First-principles data

Q: What does r2SCAN+U give for BaLa2Co3O9 [P-3]?
A: The ρλ along the worst axis is 60.3 ×10⁻¹⁶ Ω m² and the spin polarization of the current is 100 %.